Calculated properties

bare Cu(111) versus amorphous SiO2 with 4.1 OH per nm², initial uptake of dichlorobis(cyclopentadienyl)hafnium after the inhibitor acetylacetone (enol) (100 Pa; a full layer wherever it stays), precursor at 10 Pa / transition-state theory on rev-vdW-DF2//r²SCAN+rVV10 (no better than guessing on published processes) (remark: this method missed its lab check on sticking probabilities; first steps on ideal surfaces, not a film's selectivity; one patch of a glass that a learned potential made; the limits are for a further step that takes 1 s or no time; the reference surface relaxed to a lower form; the slab has a lower form; this approach missed its lab check on selectivity; uptake on Cu(111) may be too low; uptake on SiO2 may be too low) / lower limit of log10 of the uptake-rate ratio Cu(111)/SiO₂ at 150 °C: -6.3 / lower limit of log10 of the uptake-rate ratio Cu(111)/SiO₂ at 250 °C: -6.2 / lower limit of log10 of the uptake-rate ratio Cu(111)/SiO₂ at 350 °C: -4.9 / upper limit of log10(R_Cu(111)/R_SiO₂) for uptake at 150 °C: 0.6 / upper limit of log10(R_Cu(111)/R_SiO₂) for uptake at 250 °C: 0.8 / upper limit of log10(R_Cu(111)/R_SiO₂) for uptake at 350 °C: 1.0